r2SCAN+rVV10 predicts that La3Te2S (space group P-3m1) has an imaginary part of the interband dielectric function at 3 eV of 3.1 and an imaginary part of the interband dielectric function at 5 eV of 8.2.
r²SCAN predicts that BaIrGe2 (space group Cmcm) has an imaginary part of the interband dielectric function at 3 eV of 9.5 and an imaginary part of the interband dielectric function at 5 eV of 7.3.
r²SCAN gives LaZn3 (space group Cmcm) an imaginary part of the interband dielectric function at 3 eV of 9.9 and an imaginary part of the interband dielectric function at 5 eV of 6.0.
r²SCAN gives AuPt3La4 (space group Pmm2) an imaginary part of the interband dielectric function at 3 eV of 12 and an imaginary part of the interband dielectric function at 5 eV of 8.2.
r²SCAN predicts that Pt4Ca2LiGe3 (space group P-4m2) has an imaginary part of the interband dielectric function at 3 eV of 8.5 and an imaginary part of the interband dielectric function at 5 eV of 6.3.
r²SCAN gives AuCu4Dy (space group F-43m) an imaginary part of the interband dielectric function at 3 eV of 12 and an imaginary part of the interband dielectric function at 5 eV of 7.4.
r²SCAN gives Ga2Zn2YLa2 (space group R-3m) an imaginary part of the interband dielectric function at 0.5 eV of 55, an imaginary part of the interband dielectric function at 0.75 eV of 56, an imaginary part of the interband dielectric function at 1 eV of 42, an imaginary part of the interband dielectric function at 1.25 eV of 32, an imaginary part of the interband dielectric function at 1.5 eV of 39 and an imaginary part of the interband dielectric function at 2 eV of 26.
r²SCAN predicts that GaIr2Sc3 (space group P4/mmm) has an imaginary part of the interband dielectric function at 3 eV of 10 and an imaginary part of the interband dielectric function at 5 eV of 15.
r²SCAN predicts that InRh4TiMg2 (space group P4/mmm) has an imaginary part of the interband dielectric function at 3 eV of 17 and an imaginary part of the interband dielectric function at 5 eV of 8.3.
r²SCAN predicts that PtIrRh6 (space group P4/mmm) has an imaginary part of the interband dielectric function at 0.5 eV of 186, an imaginary part of the interband dielectric function at 0.75 eV of 85, an imaginary part of the interband dielectric function at 1 eV of 61, an imaginary part of the interband dielectric function at 1.25 eV of 51, an imaginary part of the interband dielectric function at 1.5 eV of 45 and an imaginary part of the interband dielectric function at 2 eV of 30.
r²SCAN predicts that AuCu2Pt3 (space group P-3m1) has an imaginary part of the interband dielectric function at 3 eV of 10 and an imaginary part of the interband dielectric function at 5 eV of 5.0.
r²SCAN gives LaAl (space group Pbcm) an imaginary part of the interband dielectric function at 0.5 eV of 66, an imaginary part of the interband dielectric function at 0.75 eV of 64, an imaginary part of the interband dielectric function at 1 eV of 54, an imaginary part of the interband dielectric function at 1.25 eV of 41, an imaginary part of the interband dielectric function at 1.5 eV of 33 and an imaginary part of the interband dielectric function at 2 eV of 27.
r²SCAN predicts that RuNbSi (space group Ima2) has an imaginary part of the interband dielectric function at 3 eV of 23 and an imaginary part of the interband dielectric function at 5 eV of 9.9.
r²SCAN gives Mg2CeP2 (space group P-3m1) an imaginary part of the interband dielectric function at 3 eV of 7.4 and an imaginary part of the interband dielectric function at 5 eV of 12.
r²SCAN gives GaAgCu2 (space group Pmmn) an imaginary part of the interband dielectric function at 3 eV of 13 and an imaginary part of the interband dielectric function at 5 eV of 4.9.
r²SCAN gives GaZn2Mg2Ca5 (space group P4/mbm) an imaginary part of the interband dielectric function at 0.5 eV of 77, an imaginary part of the interband dielectric function at 0.75 eV of 41, an imaginary part of the interband dielectric function at 1 eV of 29, an imaginary part of the interband dielectric function at 1.25 eV of 20, an imaginary part of the interband dielectric function at 1.5 eV of 13 and an imaginary part of the interband dielectric function at 2 eV of 8.8.
r²SCAN gives full-Heusler SnHfCo2 an imaginary part of the interband dielectric function at 0.5 eV of 7.7, an imaginary part of the interband dielectric function at 0.75 eV of 6.4, an imaginary part of the interband dielectric function at 1 eV of 6.5, an imaginary part of the interband dielectric function at 1.25 eV of 9.1, an imaginary part of the interband dielectric function at 1.5 eV of 9.4 and an imaginary part of the interband dielectric function at 2 eV of 19.
r²SCAN predicts that Co2FeW (space group P4/mmm) has an imaginary part of the interband dielectric function at 0.5 eV of 22, an imaginary part of the interband dielectric function at 0.75 eV of 28, an imaginary part of the interband dielectric function at 1 eV of 37, an imaginary part of the interband dielectric function at 1.25 eV of 43, an imaginary part of the interband dielectric function at 1.5 eV of 55 and an imaginary part of the interband dielectric function at 2 eV of 48.
r²SCAN gives Mg4PdAg2In (space group R-3m) an imaginary part of the interband dielectric function at 3 eV of 5.1 and an imaginary part of the interband dielectric function at 5 eV of 2.5.
r²SCAN predicts that Ga3Ir4Mg (space group P4/mmm) has an imaginary part of the interband dielectric function at 3 eV of 14 and an imaginary part of the interband dielectric function at 5 eV of 6.8.
r²SCAN gives Ag2IrLa3 (space group Cmmm) an imaginary part of the interband dielectric function at 0.5 eV of 77, an imaginary part of the interband dielectric function at 0.75 eV of 40, an imaginary part of the interband dielectric function at 1 eV of 25, an imaginary part of the interband dielectric function at 1.25 eV of 18, an imaginary part of the interband dielectric function at 1.5 eV of 16 and an imaginary part of the interband dielectric function at 2 eV of 15.
r²SCAN gives In6Y5Sr (space group Immm) an imaginary part of the interband dielectric function at 0.5 eV of 15, an imaginary part of the interband dielectric function at 0.75 eV of 21, an imaginary part of the interband dielectric function at 1 eV of 34, an imaginary part of the interband dielectric function at 1.25 eV of 35, an imaginary part of the interband dielectric function at 1.5 eV of 29 and an imaginary part of the interband dielectric function at 2 eV of 25.
r2SCAN+rVV10 gives CuCaSrTe3 (space group Cmcm) an imaginary part of the interband dielectric function at 0.5 eV of 17, an imaginary part of the interband dielectric function at 0.75 eV of 17, an imaginary part of the interband dielectric function at 1 eV of 10, an imaginary part of the interband dielectric function at 1.25 eV of 3.5, an imaginary part of the interband dielectric function at 1.5 eV of 1.9 and an imaginary part of the interband dielectric function at 2 eV of 0.51.
r²SCAN predicts that HfNb2Pd5Pt4 (space group I4/mmm) has an imaginary part of the interband dielectric function at 0.5 eV of 15, an imaginary part of the interband dielectric function at 0.75 eV of 14, an imaginary part of the interband dielectric function at 1 eV of 22, an imaginary part of the interband dielectric function at 1.25 eV of 31, an imaginary part of the interband dielectric function at 1.5 eV of 27 and an imaginary part of the interband dielectric function at 2 eV of 23.